| formula | space group | method | shear modulus [GPa] | Young's modulus [GPa] |
|---|---|---|---|---|
| ZrNiAl-type GdPdAl | - | r2SCAN | 35 | 93 |
| AuSc2F8 | C2/m | r2SCAN+rVV10 | 23.3 | 59.3 |
| PdBe2 | P63/mmc | r2SCAN | 71 | 186 |
| filled skutterudite LaFe4P12 | - | r2SCAN | 130.2 | 309 |
| VOClF | Ima2 | r2SCAN+U | 18 | 48.5 |
| Na4SnS4 | P-421c | r2SCAN+rVV10 | 12 | 32 |
| Ni2SnGe | Pmmn | r2SCAN | 41 | 111 |
| Ba2ZrS4 | I4/mmm | r2SCAN | 31 | 80 |